Simulation summary

According to HSE06 on r²SCAN geometries, an O atom (neighbours Zn at 1.90 Å (which has 3 O), In at 2.19 Å (5 O), Zn at 2.22 Å (5 O), In at 2.25 Å (6 O); 3.28 Å from the defect) at an O vacancy (charge +1; the missing O was bonded to 2 In, 1 Ga and 1 Zn; nearest metals Zn at 1.8 Å, In at 2.0 Å, Ga at 2.1 Å, In at 3.1 Å and Ga at 3.6 Å) in InGaZnO4 (amorphous, quench rate = 3 K/ps) (remark: not checked against measurements; a learned potential made the glass; it may ionize in a larger cell; this form is never the stable one in HSE06) has an A_iso(¹⁷O) of -37.9 MHz, a ¹⁷O hyperfine coupling Axx (smallest-magnitude principal value) of -30.5 MHz, a ¹⁷O hyperfine tensor eigenvalue of second-largest magnitude of -31.0 MHz and a largest-magnitude principal value of the ¹⁷O hyperfine tensor of -52.2 MHz.